Simulation summary

Calculations on TaCuLi2S4 [Pc, no. 7] with DFT-r2SCAN (remark: doubtful) yield a mh* (harmonic average over directions) of 2.029 m₀. Calculations on VTaCu6Te8 [P-4m2, no. 115] (+2% biaxial strain in the (110) plane) with DFT-r2SCAN yield a mh* (harmonic average over directions) of 0.443 m₀, a strain energy of 4.061 meV atom⁻¹ and an average in-plane stress (σxx + σyy)/2 (tensile > 0) of 1.300 GPa. With r²SCAN+rVV10, we obtain for Sr2TeBr2 [R-3m, no. 166] a mh* (harmonic average over directions) of 0.734 m₀. With SCAN, we obtain for Al3Ga3Sb2PAs3 [Cm, no. 8] (+3% uniaxial strain along [100]) a mh* (harmonic average over directions) of 0.161 m₀. Calculations on RbKCu2C4 [P-4m2] (at 4 GPa) with DFT-PBEsol yield a mh* (harmonic average over directions) of 3.042 m₀. With DFT-PBEsol, we obtain for AlGa7N8 [Cm, no. 8] (at 8 GPa) a mh* (harmonic average over directions) of 0.557 m₀. Calculations on Ga2BeTe4 [I-4, no. 82] with DFT-r2SCAN yield a mh* (harmonic average over directions) of 0.272 m₀. With DFT-r2SCAN, we obtain for Ga3AlBP5 [R3m] a mh* (harmonic average over directions) of 0.261 m₀, a GH of 60.48 GPa, a Young's modulus (Voigt–Reuss–Hill average) of 149.9 GPa, a c11 of 174.1 GPa and a c12 of 55.56 GPa. With rVV10, we obtain for C2H3N5O2 [P212121, no. 19] (remark: doubtful) a mh* (harmonic average over directions) of 5.011 m₀. Calculations on ZrSnPtS6 [P3m1] (-0.5% biaxial strain in the (0001) plane) with r²SCAN+D3(BJ) yield a mh* (harmonic average over directions) of 1.324 m₀, a strain energy of 0.676 meV atom⁻¹ and an average in-plane stress (σxx + σyy)/2 (tensile > 0) of -0.957 GPa. Calculations on Mg4CsSbAs2 [P4/mmm, no. 123] (-1% biaxial strain in the (100) plane) with DFT-r2SCAN yield a mh* (harmonic average over directions) of 1.337 m₀, a strain energy of 1.262 meV atom⁻¹ and an average in-plane stress (σxx + σyy)/2 (tensile > 0) of -0.680 GPa. Calculations on CaSrBa2Li4P4 [C2/m, no. 12] (+0.75% uniaxial strain along [100]) with DFT-r2SCAN yield a mh* (harmonic average over directions) of 0.294 m₀. Calculations on Ga2Si2O7 [C2/m] (-3.6% uniaxial strain along [001]) with DFT-r2SCAN yield a mh* (harmonic average over directions) of 1.543 m₀, a strain energy of 11.05 meV atom⁻¹ and a uniaxial stress (tension positive) of -8.961 GPa. With rVV10, we obtain for C4H5NO4S [P-1, no. 2] (+2% biaxial strain in the (100) plane) a mh* (harmonic average over directions) of 4.463 m₀, a strain energy of 0.314 meV atom⁻¹ and an average in-plane stress (σxx + σyy)/2 (tensile > 0) of 0.261 GPa. Calculations on TiCl2 [Fmm2, no. 42] with HSE06+D3 (remark: doubtful) yield a mh* (harmonic average over directions) of 0.658 m₀. With r²SCAN+rVV10, we obtain for C26H18N4Ni [Cmc21, no. 36] (at 6 GPa) a mh* (harmonic average over directions) of 1.588 m₀. Calculations on PtSnS4 [Imma, no. 74] (on the lattice of SnPtSe4) with SG4 yield a mh* (harmonic average over directions) of 0.876 m₀. Calculations on double perovskite YBa2SbO6 (+6.75% shear strain between [110] and [001]) with mBJ (remark: doubtful) yield a mh* (harmonic average over directions) of 1.814 m₀. With DFT-PBEsol, we obtain for BaSBr [Immm] (remark: doubtful) a mh* (harmonic average over directions) of 3.205 m₀. With rVV10, we obtain for C3H9ClSi [P21/m, no. 11] (at 4 GPa) a mh* (harmonic average over directions) of 1.413 m₀. With TASK, we obtain for BaMg2P2 [I4/mmm] a mh* (harmonic average over directions) of 0.553 m₀. With SCAN+rVV10, we obtain for cubic CaF2 (+3% biaxial strain in the (110) plane, other dimensions held) a mh* (harmonic average over directions) of 2.062 m₀, a strain energy of 15.48 meV atom⁻¹ and an average in-plane stress (σxx + σyy)/2 (tensile > 0) of 5.817 GPa. Calculations on In4CsI5 [R-3m, no. 166] with DFT-r2SCAN yield a mh* (harmonic average over directions) of 0.574 m₀, a GH of 5.43 GPa, a Young's modulus (Voigt–Reuss–Hill average) of 14.47 GPa, a c11 of 21.38 GPa and a c12 of 8.49 GPa. With DFT-HSE06, we obtain for CsLi2Br3 [P-4m2] (remark: doubtful) a mh* (harmonic average over directions) of 1.732 m₀.